First-principles data

## Y2RhSi2 (C2/m)
r2SCAN results
Y RMS displacement per axis at 0 K: 0.038 Å
Rh RMS displacement per axis at 0 K: 0.035 Å
Si RMS displacement per axis at 0 K: 0.049 Å

## tetragonal K₂SrP₄O₁₂ (I4̄)
r2SCAN results
K RMS displacement per axis at 0 K: 0.067 Å
Sr RMS displacement per axis at 0 K: 0.041 Å
P RMS displacement per axis at 0 K: 0.044 Å
O RMS displacement per axis at 0 K: 0.062 Å

## triclinic SmBO₃ (P1̄)
r2SCAN results
Sm RMS displacement per axis at 0 K: 0.031 Å
B RMS displacement per axis at 0 K: 0.052 Å
O RMS displacement per axis at 0 K: 0.058 Å

## 3R-Nb₂CS₂
r2SCAN+rVV10 results
Nb RMS displacement per axis at 0 K: 0.034 Å
C RMS displacement per axis at 0 K: 0.052 Å
S RMS displacement per axis at 0 K: 0.045 Å

## CaO3 (Aea2)
r2SCAN results
Ca RMS displacement per axis at 0 K: 0.050 Å
O RMS displacement per axis at 0 K: 0.064 Å

## Mn3PSe8 (R-3m)
r2SCAN+rVV10 results
Mn RMS displacement per axis at 0 K: 0.042 Å
P RMS displacement per axis at 0 K: 0.050 Å
Se RMS displacement per axis at 0 K: 0.042 Å

## orthorhombic intermetallic LaSn₂ (Cmmm)
r2SCAN results
La RMS displacement per axis at 0 K: 0.036 Å
Sn RMS displacement per axis at 0 K: 0.043 Å

## orthorhombic holmium gallium sulfide (Ho₃GaS₆) (Cmc2₁)
r2SCAN results
Ho RMS displacement per axis at 0 K: 0.035 Å
Ga RMS displacement per axis at 0 K: 0.042 Å
S RMS displacement per axis at 0 K: 0.050 Å

## monoclinic yttrium indium aluminum sulfide (YIn₂AlS₆) (C2/c)
r2SCAN+rVV10 results
Y RMS displacement per axis at 0 K: 0.046 Å
In RMS displacement per axis at 0 K: 0.043 Å
Al RMS displacement per axis at 0 K: 0.053 Å
S RMS displacement per axis at 0 K: 0.054 Å

## Cr3B7O13Br (F-43c)
r2SCAN+U results
Cr RMS displacement per axis at 0 K: 0.043 Å
B RMS displacement per axis at 0 K: 0.050 Å
O RMS displacement per axis at 0 K: 0.048 Å
Br RMS displacement per axis at 0 K: 0.048 Å

## cubic ordered Ga₀.₈₇₅Al₀.₁₂₅P (F4̄3m)
r2SCAN results
Ga RMS displacement per axis at 0 K: 0.042 Å
Al RMS displacement per axis at 0 K: 0.050 Å
P RMS displacement per axis at 0 K: 0.046 Å

## monoclinic CuPtTeO₆ (C2/c)
r2SCAN results
Cu RMS displacement per axis at 0 K: 0.043 Å
Pt RMS displacement per axis at 0 K: 0.026 Å
Te RMS displacement per axis at 0 K: 0.028 Å
O RMS displacement per axis at 0 K: 0.052 Å

## V3GaC (Cmcm)
r2SCAN results
V RMS displacement per axis at 0 K: 0.039 Å
Ga RMS displacement per axis at 0 K: 0.038 Å
C RMS displacement per axis at 0 K: 0.051 Å

## monoclinic silver copper platinum oxide (AgCuPtO₄) (C2/m)
r2SCAN results
Ag RMS displacement per axis at 0 K: 0.040 Å
Cu RMS displacement per axis at 0 K: 0.038 Å
Pt RMS displacement per axis at 0 K: 0.026 Å
O RMS displacement per axis at 0 K: 0.053 Å

## trigonal silver zinc iridium fluoride (AgZnIrF₆) (P3̄1c)
r2SCAN results
Ag RMS displacement per axis at 0 K: 0.046 Å
Zn RMS displacement per axis at 0 K: 0.047 Å
Ir RMS displacement per axis at 0 K: 0.034 Å
F RMS displacement per axis at 0 K: 0.067 Å

## trigonal SrGeTeO₆ (P312)
r2SCAN results
Sr RMS displacement per axis at 0 K: 0.041 Å
Ge RMS displacement per axis at 0 K: 0.035 Å
Te RMS displacement per axis at 0 K: 0.029 Å
O RMS displacement per axis at 0 K: 0.054 Å

## TiIrSi (Pnma)
r2SCAN results
Ti RMS displacement per axis at 0 K: 0.044 Å
Ir RMS displacement per axis at 0 K: 0.028 Å
Si RMS displacement per axis at 0 K: 0.044 Å

## Sr2TmRuO6 (P21/c)
r2SCAN results
Sr RMS displacement per axis at 0 K: 0.042 Å
Tm RMS displacement per axis at 0 K: 0.028 Å
Ru RMS displacement per axis at 0 K: 0.029 Å
O RMS displacement per axis at 0 K: 0.059 Å

## triclinic C₃H₅N₉ (P1̄)
r2SCAN+rVV10 results
C RMS displacement per axis at 0 K: 0.062 Å
H RMS displacement per axis at 0 K: 0.135 Å
N RMS displacement per axis at 0 K: 0.071 Å

## triclinic potassium tin selenide (K₂SnSe₃) (P1̄)
r2SCAN+rVV10 results
K RMS displacement per axis at 0 K: 0.070 Å
Sn RMS displacement per axis at 0 K: 0.042 Å
Se RMS displacement per axis at 0 K: 0.053 Å

## hexagonal intermetallic LaCu₂ (P6/mmm)
r2SCAN results
La RMS displacement per axis at 0 K: 0.040 Å
Cu RMS displacement per axis at 0 K: 0.050 Å

## monoclinic Sr₂FeSbO₆ (P2₁/c)
r2SCAN+U results
Sr RMS displacement per axis at 0 K: 0.041 Å
Fe RMS displacement per axis at 0 K: 0.038 Å
Sb RMS displacement per axis at 0 K: 0.027 Å
O RMS displacement per axis at 0 K: 0.059 Å

## rhombohedral Ba₂AgO₂F (R3̄m)
r2SCAN results
Ag RMS displacement per axis at 0 K: 0.049 Å
Ba RMS displacement per axis at 0 K: 0.042 Å
O RMS displacement per axis at 0 K: 0.064 Å
F RMS displacement per axis at 0 K: 0.080 Å

## monoclinic copper aluminum selenide (CuAl₅Se₈) (C2)
r2SCAN results
Cu RMS displacement per axis at 0 K: 0.054 Å
Al RMS displacement per axis at 0 K: 0.053 Å
Se RMS displacement per axis at 0 K: 0.044 Å